clean W(110) surface, reaction C8H10N* + H2O → PhNMe2 + OH* at a full inhibitor layer of N,N-dimethylaniline (bound by PhNMe2 → C8H10N* + ½ H2; 2.0 per nm²), lateral cell area: 1.48 nm²
functional: rev-vdW-DF2//r2SCAN+rVV10
remark: r2SCAN+rVV10 missed its lab check on layers' densities and losses
energy change of reaction from isolated reactants to adsorbed products: -0.13 eV
ΔEr for non-interacting reactants going to non-interacting products: 1.44 eV
byproduct desorption energy, E_des: 1.57 eV